First-principles data

Calculations on Au2GeSb (No. 166) with r2SCAN+SOC yield a density of states within about 0.2 eV of the Fermi level of 0.411 states/eV per atom and a mean Fermi velocity of 10.21 10⁵ m/s.